Formula  Space group  System  Theory  Remark  Result
melt-quenched amorphous InGaZnO$_4$ (quench rate 3 K/ps)  -  O atom (bonded to 3 In and 1 Zn at 1.97 to 2.27 Å), undefected host, quenched structure no. 4  HSE06 on r²SCAN geometries  such values missed their lab check; a learned potential made the glass; the sign means little, as η is near 1  ¹⁷O C_Q 2.40 MHz
4H-SiC(0001) with a monolayer of H (one on each outermost Si atom)  -  etch step (*C)3SiH + H2O(g) + H2O(g) → (*C)3Si(OH) + H2(g) + H2O(g) (H2O replacing H, with a second H2O as the proton's relay), 0.98 nm² surface cell  r²SCAN+rVV10  on the hexagonally stacked one of this polytype's two terraces  Si-O distance at the transition state (a bond that the reaction forms) 1.76 Å; O-H distance at the transition state (a bond that the reaction forms) 1.15 Å; H-H distance at the transition state (a bond that the reaction forms) 1.17 Å; O-H distance at the transition state (a bond that the reaction breaks, shorter of two) 1.09 Å; O-H distance at the transition state (a bond that the reaction breaks, longer of two) 1.27 Å; scissile Si–H bond length in the transition structure 1.77 Å
amorphous indium gallium oxide with an atomic In:Ga ratio of 3:1  -  In atom (with a share of the trapped electrons; neighbours O at 2.11, 2.15, 2.16, 2.25 and 2.35 Å; nearest metal In at 2.72 Å; 3.14 Å from the defect) at interstitial H (charge -1; as a hydroxyl; nearest metals In at 2.6 Å, In at 2.6 Å, In at 2.6 Å, In at 2.8 Å and In at 3.1 Å)  r²SCAN  a learned potential made the glass; it may ionize in a larger cell; metals trap two of the electrons, and in HSE06 such forms are almost never as stable as charge +1; includes a lasting rearrangement of the glass  change in atomic-sphere s occupancy Δn$_s$ (same atom, with the defect minus without) 0.05
molybdenum  Im$\bar{3}$m, No. 229  C interstitial at the 1/2⟨111⟩ 71° mixed dislocation, dislocation with b = 1/2⟨111⟩ lying along ⟨111⟩ in the (110) slip plane, defect–image distance 8.1 Å along the line  GGA-PBEsol  -  distance between C and its closest neighboring atom in the bulk 1.95 Å; Lowdin charge of C, bulk -0.71 e
amorphous SiO$_2$ with a methylated surface, used as a model of SiOCH, having 2.8 Si-CH$_3$ and 1.4 OH per square nanometer  -  tricarbonyl(trimethylenemethane)ruthenium adsorbed on a full inhibitor layer of (dimethylamino)trimethylsilane (bound by SiMe3(NMe2) + H* → SiC3H9* + C2H7N; 0.7 per nm²), 1.45 nm² supercell  r²SCAN+rVV10  not checked against measurements; one patch of a glass that a learned potential made; the slab may have a lower form  energy change on adsorption of the intact molecule (negative if bound) -0.55 eV
Si dangling bond (backed by two Si and one O) with added H near the interface of HfO2/SiO2 on Si(001)  -  0.6 Å inside the Si from interface 1, where its top (001) surface meets SiO$_2$  HSE  one site in one model  total spin magnetization in charge state 0 0.00 Bohr magnetons
alpha-Al2O3  R-3c  Ru on Al's site, net spin 2 μB at charge +1 and 1 μB at charge 0  DD-r²SCAN  such barriers missed their lab check, and real ones can be far lower  hole capture barrier from Marcus theory (initial charge state 0) 1.51 eV
non-crystalline Si$_3$N$_4$ with 4.3 surface NH$_2$ and 4.3 surface NH per square nanometer  -  reaction [C5H7O2]* + Hf(NMe2)4 → NMe2* + [C5H7O2]Hf(NMe2)3 (Hf(NMe2)4 = tetrakis(dimethylamido)hafnium) at a full inhibitor layer of acetylacetone (enol) (bound by Hacac + NH2* → C5H7O2* + NH3; 3.4 per nm²), surface cell area 1.16 nm², p = 10 Pa  transition-state theory on optB88-vdW//r²SCAN+rVV10  not checked against measurements; from a constrained structure, not a true saddle; its edge-sharing tetrahedra may be unusually reactive; one patch of a glass that a learned potential made; other bonds change too; the slab has a lower form; with estimated vibrations  Arrhenius activation energy at 250 °C, relative to the adsorbed state 5.54 eV; log10 of the first-order rate constant for reaction of the adsorbed species, in s⁻¹, at 250 °C -40.3; log10 of the reactive sticking coefficient at 250 °C -53.2
the gas-phase dissociation BCl3(py)⁺ → BCl2(py) + Cl⁺  -  py: pyridine  ωB97M-V//ωB97X-D3(BJ)  not checked against measurements  energy of dissociation at 0 K 7.28 eV
surface reaction Ru(CH$_3$C(O)CHC(CH$_2$)O)_ads → Ru_ads + CH$_3$C(O)CHC(CH$_2$)O_ads on Ru(10$\bar{1}$1)  -  -  r²SCAN+rVV10//rev-vdW-DF2  this method puts whole depositions too far uphill  ΔE$_r$ (each adsorbed species calculated separately) -0.27 eV
amorphous HfO$_2$ surface with an OH density of 6.7 nm⁻²  -  reaction O-H* + MoCl5 → O-MoCl4* + HCl at a full inhibitor layer of bis(dimethylamino)dimethylsilane (bound by SiMe2(NMe2)2 + H* → SiC4H12N* + C2H7N; 1.7 per nm²), surface cell area 1.19 nm², p = 10 Pa  transition-state theory on optB88-vdW//r²SCAN+rVV10  not checked against measurements; from a constrained structure, not a true saddle; includes a rearrangement of the surface; one patch of a glass that a learned potential made; with estimated vibrations  log10 of the net turnover frequency in s⁻¹ at 250 °C, neglecting competing reactions 2.7; log10 of the net turnover frequency in s⁻¹ at 400 °C, neglecting competing reactions 1.7; log10 of the net turnover frequency in s⁻¹ at 550 °C, neglecting competing reactions 1.0
Al(iPr-amd) adsorbed on Cu(111)  -  iPr-amd: N,N'-diisopropylacetamidinate  r²SCAN+rVV10//rev-vdW-DF2  the same calculation in rev-vdW-DF2 missed its lab check  formation energy taking Al(s), CH$_4$(g), NH$_3$(g) and H$_2$(g) as the reference states 5.09 eV
Y_Zr–V_O complex at the 180° (100) domain wall in orthorhombic Pca2_1 ZrO$_2$  -  with the tetragonal pattern reversed and the polar layers in register, charge +1, defect at (0, 0, 0) and (-0.25, -0.25, 0.25) of the non-polar parent's cell, 3-fold O site, one defect per 51 Å² of wall  r²SCAN+rVV10  -  shortest Y bond length at the most stable site at the domain wall 2.18 Å; Y Bader charge at the energetically favored wall site 2.23 e; shortest Y bond length in the preferred domain 2.19 Å; Y Bader charge in the more stable domain 2.22 e
amorphous 3:1:2 indium-gallium-zinc oxide  -  O atom (neighbours Ga at 1.87 Å (which has 4 O), Zn at 1.98 Å (4 O), Zn at 1.99 Å (4 O), In at 2.54 Å (4 O); 3.35 Å from the defect) at an O vacancy (charge 0; the missing O was bonded to 2 In and 1 Ga; nearest metals Ga at 1.5 Å, In at 1.8 Å, In at 2.5 Å, Ga at 3.4 Å and Zn at 3.5 Å)  r²SCAN ΔSCF  not checked against measurements; a learned potential made the glass  core-electron binding energy shift ΔCEBE of O 1s from the O mean in the defect-free film 0.41 eV
the reaction SiClI2* → SiClI* + I* on Si-terminated C54-TiSi2(111)  -  -  optB88-vdW//rev-vdW-DF2  the same calculation in rev-vdW-DF2 missed its lab check  transition-state energy relative to the adsorbed reactant 0.10 eV
gaseous ZnEtCl  -  name: chloro(ethyl)zinc  CCSD(T)//ωB97X-D3(BJ)  -  vertical ionization energy 10.28 eV
pyrrole adsorbed on bare Si(100), with buckled dimers (p(2×2))  -  coverage 0.85 per nm², intact  HSE06-D3//r²SCAN+rVV10  the same calculation in r2SCAN+rVV10 missed its lab check  adsorption energy E$_{ads}$ (negative = exothermic) -1.86 eV
aqueous SiH(SiH$_3$)$_2$-H + H2O reaction (Si-H cleavage, Si cluster model)  -  4 additional explicit water molecules, pure water, associative mechanism  ωB97M-V/C-PCM//B3LYP-D4  this method missed its lab check  Gibbs free energy of association of the separated reactants into the reactant complex at 25 °C 31.2 kJ mol⁻¹; G$_{rel}$ of the intermediate (adduct, 25 °C, separated reactants as reference) 127.5 kJ mol⁻¹; free energy of the second transition state (Si–H bond breaking with 2 hydrogen transfers) with respect to the isolated reactants at 25 °C 136.2 kJ mol⁻¹; ΔG of the product complex vs. separated reactants (25 °C) -22.1 kJ mol⁻¹
interstitial boron at the commensurate interface between tetragonal-phase MoSi$_2$(110) and silicon-terminated 3C-SiC(111)  -  areal solute density 1/0.71 nm⁻², commensurate 4:9 surface cells, θ = 0.1°, ε(SiC) = -2%, -2.3%  r²SCAN  not checked against measurements; an idealized interface, with no sites tried inside the SiC; a lower, rearranged form isn't counted; includes a transfer of charge that parted faces wouldn't have  bulk-to-free-surface segregation energy of an interstitial solute, bulk MoSi$_2$ to SiC fracture surface (negative ⇒ segregation favoured) -3.17 eV
amorphous 5:1:3 indium-gallium-zinc oxide  -  O atom (bonded to 2 In, 1 Ga and 1 Zn; 3.88 Å from the defect) at interstitial H (charge +1; as a hydroxyl; nearest metals In at 2.6 Å, Zn at 2.6 Å, In at 2.6 Å, In at 2.6 Å and In at 2.7 Å)  r²SCAN  not checked against measurements; a learned potential made the glass; without the cell's charged background, about 0.2 eV higher per unit of positive charge; with the core hole its sign may differ  initial-state O 1s core-level binding energy shift relative to the O average in the defect-free film -0.01 eV; initial-state O 1s core-level binding energy shift relative to the same atom in the defect-free structure 0.12 eV
TiI3 adsorbed on the N/Ti termination of TiN(100)  -  -  rev-vdW-DF2  this method missed its lab check on binding energies  adsorption free energy in the harmonic approximation at 200 °C and 10 Pa -2.10 eV; adsorption free energy in the harmonic approximation at 300 °C and 10 Pa -1.81 eV; adsorption free energy in the harmonic approximation at 400 °C and 10 Pa -1.52 eV
amorphous 2:1:1 indium-gallium-zinc oxide  -  Ga atom (bonded to 4 O; 2.93 Å from the defect) at interstitial H (charge -1; as H on metal; nearest metals Ga at 1.6 Å, In at 2.1 Å, Ga at 2.9 Å, Ga at 3.3 Å and Ga at 3.7 Å)  HSE06 on r²SCAN geometries  such values missed their lab check; a learned potential made the glass; usually not the lowest form at this charge; includes a lasting rearrangement of the glass  ⁷¹Ga C_Q -26.7 MHz
the gas-phase ion-pair formation e⁻ + SeCl(SH) → Se(SH)⁺ + Cl⁻ + e⁻  -  -  CCSD(T)//ωB97X-D3(BJ)  not checked against measurements; a ground state's spin is unsure  thermodynamic energy threshold E$_{thr}$ at 0 K 7.93 eV
CH$_4$ on CH-precovered Ir(111) (7.8 CH/nm²)  -  surface cell area 1.03 nm²  rev-vdW-DF2  this method missed its lab check on clean surfaces  E$_{ads}$ (negative if bound) -0.17 eV; adsorption energy difference from the bare surface (positive if weaker) -0.03 eV
CH$_3$(ads) → CH$_2$(ads) + H(ads) on CoAl(110) with mixed Al/Co termination  -  -  r²SCAN+rVV10//rev-vdW-DF2  not checked against measurements; the slab's lower magnetic state isn't used  ΔE$_r$ (each adsorbed species calculated separately) -0.19 eV
bare W(100)  -  one impact of a neutral 8 eV He atom, incident along the normal, on a line that passes 0.93 Å from W at the top and 1.44 Å from W 1.5 Å below the top, slab at 0 K, depths below the host's highest atom, negative above it  r²SCAN molecular dynamics  one trajectory, not a mean  nearest-neighbor distance d$_{NN}$ of the projectile at 19.6 fs 1.88 Å; nearest-neighbor distance d$_{NN}$ of the projectile at 23.6 fs 1.61 Å; nearest-neighbor distance d$_{NN}$ of the projectile at 32 fs 1.98 Å; nearest-neighbor distance d$_{NN}$ of the projectile at 39.1 fs 2.44 Å; nearest-neighbor distance d$_{NN}$ of the projectile at 42.5 fs 2.75 Å; nearest-neighbor distance d$_{NN}$ of the projectile at 49.4 fs 3.64 Å
aqueous cleavage of the Si-Si bond of SiH-Si across the dimer of a nine-atom cage cut from Si(100) and capped with H (a cluster model of silicon) by F⁻  -  plus 3 explicit H2O, etchant conc. 1 M, proceeding associatively  ωB97M-V/C-PCM//B3LYP-D4  this method missed its lab check  Gibbs free energy of association of the separated reactants into the reactant complex at 25 °C 40.4 kJ mol⁻¹; ΔG$_{TS1}$ relative to the sum of the isolated reactants (Si–F bond making, T = 25 °C) 65.6 kJ mol⁻¹; Gibbs free energy of the first intermediate (adduct) relative to the separated reactants at 25 °C 47.7 kJ mol⁻¹; Gibbs free energy of the second intermediate (bond cleaved, new group on the central atom) relative to the separated reactants at 25 °C 53.7 kJ mol⁻¹; relative Gibbs energy of IM3 at 25 °C (bond broken, new group bound to the center, separated reactants = 0) 58.3 kJ mol⁻¹; Gibbs free energy of the fourth transition state (H transfer) relative to the separated reactants at 25 °C 78.8 kJ mol⁻¹
Nb_Li point defect in R3c LiTaO$_3$, located at the 180° domain wall with wall plane (11$\bar{2}$0)  -  Y wall, q = +4, defect at rhombohedral fractional coordinates (0.25, 0.25, 0.25) of the non-polar parent, wall area per defect 81 Å²  PBEsol on r²SCAN+rVV10 geometries  not checked against measurements; the periodic cell distorts the wall's potential step; uncorrected for its images' field, which can attract the wall  energy of attraction between the defect and the domain wall (negative if they repel) 0.036 eV; magnitude of the energy change of the defect from one domain to the other 0.000 eV
Al3Sc  Pm-3m  La migration by the vacancy mechanism, on Al's site, paired with a vacancy of Al  optB86b-vdW on r²SCAN geometries  not checked against measurements; activation energies built on it missed their lab check  3D migration barrier 2.14 eV; highest saddle-point energy for solute jumps, relative to the most stable solute–vacancy pair 2.16 eV
an isolated pair of neutral In and Pt atoms  -  lowest electronic state found, classical scattering by the repulsive part of the potential, Pt striking In at rest, by laboratory energy  scalar-relativistic r²SCAN  not checked against measurements  −(1/N)(dE/dx)_n at E = 270 eV 707 eV Å²; −(1/N)(dE/dx)_n at E = 810 eV 1400 eV Å²; −(1/N)(dE/dx)_n at E = 2699 eV 2690 eV Å²; −(1/N)(dE/dx)_n at E = 8097 eV 4560 eV Å²
Si$_{40}$C$_{44}$H$_{60}$ model of a-SiC:H at 42 at% H  -  reaction Si-C + H2 → Si-H + H-C of one molecule with one Si-C bond, at one 1.89 Å bond picked as typical, with the attacked Si bonded to 4 C, and the leaving C to 2 H and 2 Si at angles of 105°, 107° and 115° to the bond, in the product  r²SCAN+rVV10  the glass is a bond-switching model  Si···C separation of the attacked centre and the leaving atom 3.36 Å; distance from the molecule-derived attacking H to the attacked Si site 1.49 Å; attacking hydrogen–transferred hydrogen separation 4.26 Å; distance d(C–H) between the leaving and transferred atoms 1.09 Å
bare Cu2O(111)  -  ordered monolayer of the amine C10H6F17N (R-NH2 → RNH2*, R = 1H,1H,2H,2H-perfluorodecyl)  r²SCAN+rVV10 on rev-vdW-DF2 geometries  not checked against measurements; a non-stoichiometric surface may be more stable; a small difference, which magnifies errors; at one density or more, includes a rearrangement of the surface; at one density or more, the reference surface relaxed to a lower form  grafting energy per additional molecule between grafting densities of 1.61 and 2.15 nm⁻² (negative = favourable) -2.1 eV